Calculated properties

- F-43m AlP(110)/R-3m RbYS2(0001) interface: r2SCAN+rVV10 work of interfacial separation 0.24 J/m2, shortest film–substrate distance 3.69 angstrom, interface dipole 2.44 eV
- Im-3m Ta(110)/P-43m Cu3NbSe4(110) interface: r2SCAN+rVV10 (remark: this method failed a lab check: work of separation) work of interfacial separation 2.57 J/m2
- Au(001)/polar orthorhombic hafnia-structured HfO2(100): r2SCAN+rVV10 (remark: this method failed a lab check: a work of adhesion's change between two substrates) work of separation (WoS) 0.70 J/m2, work of adhesion (limited to the metal's work of cohesion) 0.70 J/m2, Young's contact angle 120 deg
- Cu3Au(111)/AlF3(11−20): r2SCAN+rVV10 (remark: this method failed a lab check: a work of adhesion's change between two substrates) work of separation (WoS) 0.28 J/m2, work of adhesion (limited to the metal's work of cohesion) 0.28 J/m2, Young's contact angle 146 deg
- Fd-3m NdMg2(111) on I4/mmm WSi2(110): r2SCAN+rVV10 work of interfacial separation 2.90 J/m2, shortest film–substrate distance 2.66 angstrom, interfacial contact potential -1.01 eV
- P6_3/mmc BaAgP(0001)/Fm-3m CaF2(111) interface: r2SCAN+rVV10 work of interfacial separation 0.24 J/m2, shortest film–substrate distance 2.82 angstrom, interface dipole 0.70 eV
- Fm-3m GeTe(100)/Fm-3m ZrO2(111) interface: r2SCAN+rVV10 work of interfacial separation 0.44 J/m2, shortest film–substrate distance 1.90 angstrom, interface dipole 0.75 eV
- I-42d MgGeAs2(110)/P-4m2 AlInP2(112) [zincblende (110)] interface, lattice match 2: r2SCAN+rVV10 work of separation (WoS) 1.70 J/m2, shortest cross-interface distance d_min 2.37 angstrom, interface dipole -0.22 eV